| Formula | Space group | Case | Functional | Result |
|---|---|---|---|---|
| SrLaIn | P63/mmc | - | PBEsol | bulk elastic modulus 36 GPa |
| SrCo2Sb2 | I4/mmm | (101) surface, 12.0 Å film | PBEsol+DMFT | highest long-lived on-site d-electron moment in the paramagnetic (PM) phase 1.170 Bohr magnetons; maximum equal-time d-shell moment 1.628 Bohr magnetons; ratio of the quasiparticle effective mass to the band mass 2.829 |
| CdGaBiTe | R3m | - | SevenNet-0 (machine-learned potential) | atomic volume 35.3 Å³ per atom |
| Hg2ZnS3 | Cmc21 | (010) slab, thickness t = 7.0 Å | WC | IP 5.69 eV |